Computed values

| Compound | Symmetry | Case | Theory | Result |
|---|---|---|---|---|
| C14H14MnN2O5S2(001) surface | C2/c, no. 15 | H (out of CHS) termination above a half-occupied layer of H, CS (out of CHS), H, C, 2 C, O, CH, C, HO, C, N, H, H, MnO, H, H, N, C, HO, C, CH, O, 2 C, C, H and CHS, from the bulk band edges | r2SCAN+rVV10 | electron affinity 2.3 eV |
| Sc2Ni(110) surface | Fd-3m, no. 227 | Sc3Ni2 termination above Ni and, on the other side, Ni termination above 2 Sc | r2SCAN meta-GGA | average surface energy 1.56 J/m^2; mean direction-averaged surface stress (tensile positive) 0.5 N/m |